formula; symmetry; functional; magnetic moment [μB per atom]
HfTi2VS8; Pmmm; HSE06 hybrid DFT; 0.08